DFT results

With LAK ΔSCF on r2SCAN geometries, we obtain for a Zn atom (with a share of the trapped electrons; neighbours O at 1.89, 1.90 and 2.01 Å; nearest metal In at 2.73 Å; 2.32 Å from the defect) at interstitial H (charge -1; as a hydroxyl; nearest metals Zn at 2.3 Å, Zn at 2.4 Å, Zn at 2.7 Å, In at 2.7 Å and In at 3.0 Å) in a-InZnO (In:Zn = 2:1) (remark: not checked against measurements; a learned potential made the glass; it may ionize in a larger cell; metals trap two of the electrons, and in HSE06 such forms are almost never as stable as charge +1; without the cell's charged background, about 0.2 eV higher per unit of positive charge) a Zn 2p core-level shift (CLS) from the mean Zn binding energy in the pristine film of -0.59 eV.